{"formula": "ordered CdS₀.₇₅Te₀.₁₂₅Se₀.₁₂₅", "sg": "Pm", "xc": "HSE06", "calculated band gap [eV]": 1.04}
{"formula": "ordered Sn₂PbS₁.₅Te₁.₅", "sg": "P3m1", "xc": "PBEsol0", "remark": "doubtful", "calculated band gap [eV]": 0.77}
{"formula": "BiSc₃O₆ (bismuth scandium oxide)", "sg": "R3̄", "xc": "HSE06", "calculated band gap [eV]": 4.08}
{"formula": "SnF₄ (tin(IV) fluoride)", "sg": "I4̄3m", "xc": "SCAN", "calculated band gap [eV]": 3.64}